Calculated properties

PCl3 in P63 / rev-vdW-DF2 / C33 8.89 GPa / C44 5.73 GPa / Poisson's ratio (Voigt–Reuss–Hill average) 0.278